First-principles data

[a fit to the RPA's screening (on r2SCAN's bands)] Ca2Y2Al4O11 (Cm): screening parameter μ = 1.46 Å⁻¹
[r2SCAN+rVV10] Zn2BeO3 (Imm2), (100) surface: γ_surf = 1.25 J m-2
[r²SCAN] Ca2Mg2As2O (I4/mmm): volume per atom = 19.0 A^3/atom
[Boltzmann equation in r2SCAN] stannite-type Cu2MgSnSe4, temperature: 300: average κL at room temperature (BTE, r2SCAN) = 4.90 W m⁻¹ K⁻¹, κ_lat along the lowest-conductivity axis (T = 300 K, r²SCAN) = 4.42 W m⁻¹ K⁻¹, r2SCAN anisotropy ratio (max/min) of the lattice thermal conductivity κL at room temperature = 1.16, mean fractional phonon linewidth ⟨Γ/ω⟩ at room temperature from r²SCAN = 2.7 %, wave-like tunneling fraction of the lattice thermal conductivity at room temperature from the Boltzmann transport equation with r2SCAN = 2.00 %
[r²SCAN] Ir3Se8 (R-3, no. 148): electrical resistivity due to phonon scattering at room temperature in the direction of highest conductivity, calculated with r²SCAN = 122.33 micro-ohm cm, maximum-to-minimum directional resistivity ratio from the r²SCAN functional = 7.08, Ziman resistivity ρe-ph at T = 77 K (r²SCAN) = 33.49 micro-ohm cm, temperature coefficient of the phonon-limited resistivity at room temperature in r2SCAN = 0.349 % per K, Drude relaxation time at room temperature (r2SCAN) = 5.9 fs, ħω_p (r²SCAN) = 2.19 eV
[r2SCAN+rVV10] AlGeSe3 (P-31m): κ_lat along the a axis at room temperature from the phonon Boltzmann equation in r2SCAN = 8.77 W m⁻¹ K⁻¹, κph(300 K) parallel to b from the Peierls–Boltzmann equation at the r²SCAN level = 8.77 W m⁻¹ K⁻¹, κph ∥ c (300 K, BTE, r2SCAN) = 1.60 W m⁻¹ K⁻¹, Λ50 at room temperature (phonon BTE, r2SCAN) = 73.8 nm, directionally averaged lattice thermal conductivity κl at room temperature for a monoisotopic composition (Peierls–Boltzmann equation, r2SCAN) = 6.48 W m⁻¹ K⁻¹, Γ_4ph/Γ_total of heat-carrying phonons at room temperature (r2SCAN, BTE) = 3.0 %
[HSEsol] CuAu-ordered In0.5Ga0.5Sb: clamped-ion dielectric permittivity ε(∞) = 14.33, lowest optical phonon frequency ω_opt(Γ) = 49 cm⁻¹, maximum zone-center phonon frequency with LO-TO splitting = 222 cm⁻¹; vs measured: In0.5Ga0.5Sb (alloy, F-43m): electronic permittivity = 14.9 (polycrystal, 300 K, infrared reflectivity)
[r2SCAN+rVV10] Tb5ZnTe4 (C2/m, no. 12): volume per atom = 28.5 A^3/atom
[r2SCAN+DMFT at 600 K with a fixed double counting] Fe3Al2Ge (P-3m1, no. 164), double counting: fixed, bands: r2scan, kelvin: 600, wavelength: 5000: paramagnetic gap from the DMFT optics calculation = 0.0 eV, 5000 nm optical reflectivity within DMFT = 93 %, α_DMFT(λ = 5000 nm) = 40.2 per μm, DMFT optical conductivity integrated up to 0.5 eV, normalized to the band-structure value = 75 %, share of incident solar energy absorbed by a flat surface in DMFT = 49.3 %, visible light transmittance of a 10 nm metal film (DMFT) = 38 %
[HSE06+D3] ScSb3Te6 (P21/m, no. 11): net magnetization = 0.00 μ_B/atom
[AMSET without the carriers' screening of phonons (r2SCAN's bands fitted to HSE06's, with spin-orbit coupling)] Cd2ZnTe3 (Cc, no. 9): fraction of hole scattering due to polar phonons in the pure crystal at room temperature = 96 %, p-type power factor anisotropy at room temperature (AMSET, best-axis peak over worst-axis value at the same doping) = 1.0, peak thermoelectric power factor (PF) for holes along the most favorable axis calculated with AMSET at room temperature = 7.6 μW/(cm K²), p-type conductivity at p = 10¹⁹ cm⁻³ and 300 K (AMSET) = 71 S/cm, μp from AMSET at room temperature and 10¹⁹ holes/cm³ = 44 cm² V⁻¹ s⁻¹
[r²SCAN] (001) Li3MgZn surface (Cmcm, no. 63): vacuum work function = 3.24 eV